Simulation summary

amorphous GeSe, reaction Ge-Ge + CH3OH → Ge-OCH3 + H-Ge of one molecule with one Ge-Ge bond, at one 2.52 Å bond picked for a low transition state and for a low product, with the attacked Ge bonded to 3 Se and 1 Ge, and the leaving Ge to 2 Se and 2 Ge at angles of 96°, 102° and 140° to the bond / rev-vdW-DF2 on r²SCAN+rVV10 geometries (remark: not checked against measurements; a learned potential made the glass) / pre-reactive complex energy relative to the separated reactants (free molecule and empty glass): 0.00 eV
non-crystalline SiO2 with 1 mol of OH per 6 mol of Si (simulation cell Si36O75H6), reaction Si-O + HBr → Si-Br + H-O of one molecule with one Si-O bond, at one 1.64 Å bond picked for a low transition state, with the attacked Si bonded to 4 O, and the leaving O to 2 Si at an angle of 125° to the bond / r²SCAN+rVV10 (remark: not checked against measurements; the glass is a bond-switching model) / pre-reactive complex energy relative to the separated reactants (free molecule and empty glass): -0.50 eV
HfAl2O5 in the amorphous state, reaction Hf-O + NH3 → Hf-NH2 + H-O of one molecule with one Hf-O bond, at one 2.12 Å bond picked as typical, with the attacked Hf bonded to 6 O, and the leaving O to 2 Al and 1 Hf at angles of 117° and 132° to the bond / PBE0-D3(BJ) on r²SCAN+rVV10 geometries (remark: not checked against measurements; a learned potential made the glass; other bonds change too; the search is unsure in glasses with a metal) / pre-reactive complex energy relative to the separated reactants (free molecule and empty glass): 0.27 eV
amorphous Si40O70 cell representing SiOₓ at x = 1.75, reaction Si-Si + HCl → Si-Cl + H-Si of one molecule with one Si-Si bond, at one 2.35 Å bond picked for a low transition state, with the attacked Si bonded to 3 O and 1 Si, and the leaving Si to 3 O and 1 Si at angles of 105°, 112° and 116° to the bond / rev-vdW-DF2 on r²SCAN+rVV10 geometries (remark: not checked against measurements; the glass is a bond-switching model) / pre-reactive complex energy relative to the separated reactants (free molecule and empty glass): -0.43 eV